First-principles data

- O_i near the SiO₂/4H-SiC interface, polar (0001) and (000-1) faces, 4.9 Å into the 4H-SiC from interface 2, the C face, (000-1), of 4H-SiC against SiO2, bonded to 1 C + 2 Si at charge +2, bonded to 3 Si at charge -2: HSE06 (remark: one site in one model; a metastable level; this method missed its lab check) (-1/-2) charge transition level above the VBM of 4H-SiC 2.18 eV, -1/-2 defect level measured down from the conduction-band bottom of 4H-SiC 0.96 eV, defect level (-1/-2) above EV of a-SiO₂ 4.60 eV, trap level (-1/-2) below EC of a-SiO₂ 2.87 eV